DFT results

zinc blende SZn, uniaxially strained by +2% along [001]; r2SCAN; ΔE vs. the undeformed cell 1.486 meV per atom; σ (uniaxial, tension positive) 1.246 GPa
MgScAgNi (space group F-43m); r2SCAN+rVV10; computed energy band gap 0.00 eV